Simulation summary

Crystal, System, Method, Remark, Electrostatic potential step ΔV at path length s = 0.38 Å (upper minus lower vacuum) [V], Electrostatic potential step ΔV at path length s = 0.77 Å (upper minus lower vacuum) [V], Electrostatic potential step ΔV at path length s = 1.15 Å (upper minus lower vacuum) [V], Electrostatic potential step ΔV at path length s = 1.54 Å (upper minus lower vacuum) [V], Electrostatic potential step ΔV at path length s = 1.92 Å (upper minus lower vacuum) [V], Electrostatic potential step ΔV at path length s = 2.3 Å (upper minus lower vacuum) [V]
α-In2Se3-type monolayer of In2SSe2 (S-In-Se-In-Se from the bottom), "polar form with its fourfold metal at the bottom, uniform polarization reversal at fixed lattice, starting from fourfold metal below and sixfold above, s = path length over all atoms", r2SCAN+rVV10, not checked against measurements, -1.25, -1.16, -1.01, -0.77, -0.45, -0.10